r2SCAN+rVV10 gives a LaSn3(100) (Pm-3m)/MgTi2O5(001) (Cmcm) stack a shortest distance across of 2.29 Å and an interface dipole of -0.79 eV.
HSE06 + SOC predicts that MgS/Hg0.5Zn0.5S grown on GaAs(001) has an electron barrier from the first layer into the second of -1.693 eV, a hole barrier from the first layer into the second of -1.264 eV, a theoretical first layer's gap of 4.534 eV and a theoretical second layer's gap of 1.577 eV.
a dielectric-dependent hybrid + SOC predicts that Ba0.5Sr0.5TiO3/NaTa0.5Nb0.5O3 on NdGaO3(001) (remark: this method failed a lab check: barrier for electrons) has an electron barrier from the first layer into the second of 0.059 eV.
r2SCAN with HSE06 band edges predicts that largely disordered Zn3Ir on amorphous ZrO2 with 7 O/nm² between them (remark: a learned potential made the glass; doubtful) has a hole barrier of 3.184 eV.
r2SCAN+rVV10 predicts that a SrPd2(110) (Fd-3m)/AlGaAs2(112) (P-4m2) [zincblende (110)] stack (remark: this method failed a lab check: work of separation) has a work of separation of 1.77 J/m².
HSE06 gives MgGeP2(110) (I-42d) deposited on CuGaSe2(110) (I-42d) (remark: not checked against measurements) a valence offset (film less substrate) of -0.39 eV and a conduction offset (film less substrate) of 0.32 eV.
r2SCAN with HSE06 band edges gives La3Pt on amorphous ZrO2 (remark: a learned potential made the glass; doubtful) a hole barrier of 4.37 eV.
r2SCAN+rVV10 predicts that Fddd TiGe2(010) on Fm-3m KCl(110) has a shortest distance across of 2.68 Å and an interface dipole of 2.09 eV.
HSE06 + SOC gives In0.1875Al0.8125Sb/AlSb on InAs(001) an electron barrier from the first layer into the second of 0.007 eV, a hole barrier from the first layer into the second of 0.141 eV, a theoretical first layer's gap of 1.271 eV and a theoretical second layer's gap of 1.419 eV.
r2SCAN predicts that crystalline Ru3Nb/a-Al2O3, with 7 O/nm² at the interface (remark: a learned potential made the glass; this method failed its lab check) has an effective work function of 5.362 eV.
r2SCAN+rVV10 predicts that a Mo(110) (Im-3m)/CaSb2O6(11-20) (P-31m) stack has a shortest distance across of 2.02 Å and an interface dipole of -0.17 eV.
r2SCAN+rVV10 predicts that a MnAl(001) (P4/mmm)/InP(100) (F-43m) stack (remark: this method failed a lab check: work of separation) has a work of separation of 2.34 J/m².
dielectric-dependent PBE0 gives a film of a-Sc0.9Si0.1O1.55 on 4H-SiC (remark: a learned potential made the glass) a theoretical insulator gap of 6.165 eV.
r2SCAN predicts that HfN in contact with InGaAs2(001) has an interface energy of 1.29 J/m².
a dielectric-dependent hybrid + SOC predicts that BaTiO3/PbTiO3 grown on LaAl0.75In0.25O3(001) (remark: this method failed a lab check: barrier for electrons) has an electron barrier from the first layer into the second of 0.064 eV.
HSE06 + SOC predicts that Si0.0625Ge0.9375/Hg0.5Zn0.5S0.9375Se0.0625 grown on GaAs(110) has a hole barrier from the first layer into the second of 1.280 eV, a theoretical first layer's gap of 0.736 eV and a theoretical second layer's gap of 1.523 eV.
r2SCAN+rVV10 gives a SrO(100) (Fm-3m)/ZrO2(100) (Pca2_1) stack a work of separation of 1.31 J/m², a shortest distance across of 2.18 Å and an interface dipole of -3.01 eV.
r2SCAN+rVV10 predicts that CoAl(110) on Hf-ended SrHfO3(010) (orthorhombic perovskite structure) has a spacing of 1.49 Å.
r2SCAN gives Hf3Ru/a-ZrO2 (remark: a learned potential made the glass) a work function of the parted electrode of 3.654 eV and a unrelaxed work of separation of 3.984 J/m².
r2SCAN+rVV10 predicts that the interface between V(110) and InTaO4(010) (wolframite structure) (remark: this method failed its lab check) has a work of separation of 3.36 J/m², a work of adhesion (at most twice the metal's surface energy) of 3.36 J/m² and a contact angle of 81 degrees.
r2SCAN gives MoB in contact with Cd2SeTe(110) an interface energy of 1.57 J/m².
r2SCAN with HSE06 band edges predicts that AuCu3 in contact with F-terminated diamond(110) (remark: this method failed its lab check) has an electron barrier of 1.24 eV and a hole barrier of 4.05 eV.
r2SCAN gives magnesium substituting for gallium at the Au(001)/GaAs(001) interface (impurity sheet density 1.56×10¹⁴ cm⁻²) (remark: an idealized interface; this method failed its lab check on Si and Ge) a segregation energy (from the interior of GaAs) of -0.90 eV and a shift of the electron barrier (doped less clean) of 0.15 eV.
r2SCAN+rVV10 with HSE06 band edges predicts that the interface between Au(111) and BaSO4(100) (baryte structure) has an electron barrier of 3.95 eV.